DFT results

diamond cubic Si (space group Fd-3m), C-H pair (C_{Si}–H_{i}), charge 0, spin 1/2, about C3v symmetry, nucleus: Si with 4 Si at 2.35 to 2.37 Å, 3.86 Å from the atom with the most spin, mean of 6 alike
functional: r²SCAN on HSE06 geometries
Voronoi spin population of the atom: 0.007 electrons